* CdSnSb2 in R3m, No. 160, (0001) biaxial strain, ε = -1.5%: GGA-PBEsol lattice strain perpendicular to the (0001) planes 1.278 %
* Ge3Si3N8 in Pm, No. 6, (100) biaxial strain, ε = -1.2%: GGA-PBE volume per atom 11.6 Å³/atom